Computed values

[HSE06 (partly with r2SCAN force constants) + T-matrix and Boltzmann transport] beta-silicon carbide, Sn substituting for C (Sn_C), neutral, 1e20 defects/cm³ (remark: the same calculation in r2SCAN missed its lab check): mean defect scattering rate of 2 THz phonons = 1.9 ns⁻¹, mean defect scattering rate of 3 THz phonons = 31 ns⁻¹, mean defect scattering rate of 4 THz phonons = 770 ns⁻¹, mean defect scattering rate of 6 THz phonons = 70 ns⁻¹, mean defect scattering rate of 8 THz phonons = 140 ns⁻¹, mean defect scattering rate of 12 THz phonons = 120 ns⁻¹
[PBEsol] a 3-atom Sn cluster on bare α-Al2O3(0001), lowest form found, unreacted with the surface (remark: the same calculation in r2SCAN+rVV10 missed its lab check; the program warned about an electronic state): Eb = (E_slab + n E_atom − E_cluster/slab)/n = 2.98 eV
[B3LYP-D4/C-PCM] the aqueous cleavage of the Si-O bond of SiF3-OSiH3 (a cluster model of SiO2) by H3PO4, 3 further explicit waters, etchant at 1 mol/L, associative path (remark: this method missed its lab check): increase in Gibbs energy at 25 °C across the pair of points setting the barrier in ωB97M-V = 52.4 kJ/mol
[transition-state theory on ωB97M-V//r2SCAN+rVV10] amorphous SiO2 with a methylated surface, used as a model of SiOCH, having 2.8 Si-CH3 and 1.4 OH per square nanometer, reaction OH* + phenol → OPh* + H2O, 1.45 nm² cell, gas at 10 Pa (remark: r2SCAN+rVV10 missed its lab check on sticking probabilities; one patch of a glass that a learned potential made; the slab may have a lower form; with estimated vibrations): Arrhenius activation energy referenced to the adsorbed state at 250 °C = 1.42 eV, log10 k_fwd (k_fwd in s⁻¹, adsorbed reactant) at 250 °C = -1.8, lg(k_rev/s⁻¹), T = 250 °C = 0.9, log10 of the reactive uptake coefficient at 250 °C = -11.9
[DD-PBE0] amorphous indium gallium zinc oxide (In:Ga:Zn = 3:1:1 in atomic ratio) with interstitial oxygen, at a site where it rests at charge 0 as a peroxide ion, with O bonded to In at 2.16 Å, In at 2.26 Å, In at 2.42 Å, and O bonded to In at 2.23 Å, In at 2.30 Å, In at 2.35 Å, Fermi level at the conduction band minimum, against ½O2 (remark: a learned potential made the glass; not checked against measurements, and a related check on crystals missed; a single hole may be bound too weakly; one site in one model): E_form, charge state -1 = 0.33 eV
[r2SCAN ΔSCF on r2SCAN+rVV10 geometries] bare β-Si3N4 (0001) surface, Cl atom (bonded to Zr) of intact adsorbed ZrCl4, coverage 0.67 per nm² (remark: not checked against measurements; the surface is metastable, as it has a lower form): EB(Cl 2p3/2) − EB(Cl 2p3/2, Cl bonded to Zr in ZrCl4 gas) = -2.25 eV, initial-state contribution to the Cl 2p3/2 core-level shift relative to Cl bonded to Zr in gas-phase ZrCl4 = -0.97 eV, final-state relaxation contribution to the Cl 2p3/2 chemical shift from chlorine bonded to zirconium in the free ZrCl4 molecule = -1.28 eV
[LAK with a full core hole on r2SCAN geometries] amorphous indium gallium zinc oxide with an atomic ratio of In:Ga:Zn = 10:1:1, O atom (neighbours In at 2.02 Å (which has 5 O), In at 2.04 Å (5 O), In at 2.15 Å (4 O); 3.19 Å from the defect) at an O vacancy (charge 0; the missing O was bonded to 2 In and 1 Ga; nearest metals In at 1.7 Å, In at 1.8 Å, Ga at 2.2 Å, In at 3.6 Å and Zn at 3.8 Å), 1 eV broadening, energy scale calibrated to ZnO's measured peak (remark: such values missed their lab check; a learned potential made the glass; it may ionize in a larger cell): oxygen K-edge XAS onset (0.25 Mb cross-section threshold) = 531.22 eV, O K-edge absorption centroid position in the 528–548 eV window = 538.44 eV, energy of the 1st of 4 peaks in the oxygen K-edge X-ray absorption spectrum = 533.6 eV, energy of the 2nd of 4 maxima in the oxygen K-edge X-ray absorption spectrum = 538.0 eV, energy of the 3rd of 4 peaks in the O K-edge XAS spectrum = 539.8 eV, X-ray absorption peak energy Ep (O K edge, 4th of 4 peaks) = 546.1 eV
[ωB97M-V/SMD//B3LYP-D4] second transition state in the aqueous cleavage of the B-O bond of B(OH)2-OSi(OH)3 (a cluster model of borosilicate glass) by H2F3⁻, 3 further explicit waters, etchant at 1 mol/L, associative path; at this point: H transfer: B–O(leaving group) Wiberg bond index = 0.58, net atomic charge of the boron centre from intrinsic atomic orbitals = 0.95 e, leaving-oxygen IAO charge = -0.83 e
[DD-PBE0] N_O in amorphous In-Ga-Zn-O (In:Ga:Zn = 2:3:1), at an O site originally bonded to Ga at 1.88 Å, Ga at 2.02 Å, Zn at 2.12 Å, In at 2.22 Å (remark: a learned potential made the glass; not checked against measurements, and a related check on crystals missed; a single hole may be bound too weakly; one site in one model): (+1/0) charge transition level below the CBM = 1.85 eV, (0/-1) charge transition level below the CBM = 1.68 eV, (+1/0) charge transition level above the VBM = 1.89 eV, (0/-1) charge transition level above the VBM = 2.07 eV
[LAK on r2SCAN geometries] amorphous In-Ga-Zn oxide (In:Ga:Zn = 2:2:1), Zn atom (bonded to 5 O; 2.46 Å from the defect) at interstitial H (charge -1; as a hydroxyl; nearest metals Zn at 2.5 Å, Ga at 2.5 Å, In at 2.7 Å, Ga at 2.8 Å and Ga at 2.8 Å) (remark: such values missed their lab check; a learned potential made the glass; metals trap two of the electrons, and in HSE06 such forms are almost never as stable as charge +1): ⁶⁷Zn quadrupolar coupling constant C_Q = 15.9 MHz
[r2SCAN-D4/SMD//B3LYP-D4] the aqueous oxidation of the Ge-H bond of GeH(SiH3)(OH)-H (a cluster model of SiGe) by H2O2, 3 further explicit waters, etchant at 1 mol/L, one-step oxidation (remark: this method missed its lab check): Gibbs free energy of the reactant complex relative to the separated reactants at 25 °C = 16.6 kJ/mol, G(TS) − G(separated reactants) at 25 °C for the step that forms Ge–O and H–O, breaks Ge–H and O–O and transfers 4 H = 82.9 kJ/mol, Gibbs energy ΔG of the post-reactive complex relative to the reactants at infinite separation (25 °C) = -365.6 kJ/mol
[collision-limit rate theory on r2SCAN-D4//ωB97X-D3(BJ)] gas-phase formation of HfClF3 and TiCl3F from HfF4 and TiCl4 via ligand exchange (remark: not checked against measurements; no saddle was found, and the real rate may be far lower): log10 rate constant (upper bound, cm3 molecule-1 s-1, 100 °C, high-P limit) = -9.7, log10 rate constant (upper bound, cm3 molecule-1 s-1, 200 °C, high-P limit) = -9.6, log10 rate constant (upper bound, cm3 molecule-1 s-1, 300 °C, high-P limit) = -9.6, log10 rate constant (upper bound, cm3 molecule-1 s-1, 400 °C, high-P limit) = -9.6
[PBEsol] rhodium (Fm-3m, no. 225), close-packed A-step edge (square microfacet) on the (111) face, unreconstructed, one layer high, from the vicinal (557) surface with terraces 13.1 Å wide: drop in ledge energy per repeat length on geometry optimization = 67 meV, number of extra broken bonds per step period relative to the terraces (3.20 Å cutoff) = 2, period along the step edge = 2.67 angstrom, ledge height = 2.18 angstrom
[rev-vdW-DF2] (N2)_Te in free-standing monolayer 2H-MoTe2 (remark: not checked against measurements): E_f(q = 0), N2 gas and solid Te references = 2.37 eV
[r2SCAN+rVV10] bare TiN(100), reaction SiMe3(NMe2) → C5H14NSi* + H* (by C-H scission, on the surface's metal atoms; SiMe3(NMe2) = (dimethylamino)trimethylsilane), 1.16 nm² cell: qB(reacting Ti, TS) from Bader charge analysis = 1.84 e, qB(reacting C, TS) from Bader charge analysis = -1.10 e, qB(reacting H, TS) from Bader charge analysis = -0.21 e
[PBE0-D3(BJ)//ωB97X-D3(BJ)] cleavage of the HOCO2–H bond in gas-phase CO(OH)2, parent molecule: carbonic acid (remark: not checked against measurements): ΔE_diss(0 K) = 4.44 eV